Calculated properties

compound & space group & functional & calculated energy band gap [eV] \\
\hline
Sc$_2$TcAl & #123 & r²SCAN & 0.00 \\
Na$_5$PS$_4$Cl$_2$ & #38 & DD-RSH-CAM & 5.53 \\